Computed values

CdTeMoO6 in P-421m / PBE0 / calculated band gap 5.1 eV; vs experiment: band gap 3.59 eV (tetragonal)
Ge7C in P-43m, -0.8% biaxial strain in the (111) plane / DFT (PBEsol) / density of states within about 0.2 eV of the Fermi level 0.086 states/eV per atom / energy relative to the unstrained cell 1.644 meV/atom / mean in-plane stress, positive in tension -1.573 GPa
C7H3F2N in P21/m / r2SCAN+D3(BJ)-ATM (remark: doubtful) / hole mass (harmonic mean over directions) 3.151 m_e
Ta3Ru3AgAl in Pmm2 / PET-MAD-S 1.6 (machine-learned potential) / lowest optical phonon at the zone centre (negative if imaginary) 78.92 cm⁻¹
ordered Cu5Al0.5In0.5 in P-62m / DFT-LDA / density of states within about 0.4 eV of the Fermi level 0.265 states/eV per atom
Cd4Zn4Se7Te in P3m1, +6.75% shear strain between [11-20] and [0001] / optB88-vdW (remark: doubtful: the gap is so narrow that the bands may be crossed or inverted) / calculated band gap 0.0 eV
Au2In4Bi in I4mm / OFR2 / density of states within about 0.2 eV of the Fermi level 0.406 states/eV per atom
Zr2B3 in Cmcm / r2SCAN meta-GGA / calculated band gap 0.0 eV
Mg4PdAg2 in R-3m / HISS / calculated band gap 0.0 eV
NiCrSb2 in P63/mmc, at the lattice parameters of NiWSb2 / MACE-MPA-0 (machine-learned potential) / elastic constant C44 52.28 GPa / Poisson's ratio (Hill average) 0.321 / longitudinal speed of sound in a polycrystal 3.472 km/s / transverse speed of sound in a polycrystal 1.783 km/s / elastic Debye temperature 222.2 K
Al5Ga3P4As4 in Cm / HSE06 hybrid DFT / energy of formation -0.4 eV/atom
C16H11ITe in P1 / r2SCAN+D4 (remark: doubtful) / hole mass (harmonic mean over directions) 3.269 m_e
KGeVCl6 in C2, up-up-down-down magnetic structure / DFT (PBEsol) / mean distance to the nearest neighbour 2.475 Å
K2SnHfSe4 in P2/m, P2/m order with 46% unlike pairs / B1WC / calculated band gap 0.7 eV
Fe2PtNiSi4 in Amm2 / PET-OMat-S (machine-learned potential) / energy of formation -0.4 eV/atom
ordered In0.5Al0.5Te in I-42d / DFT-LDA / energy of formation -0.2 eV/atom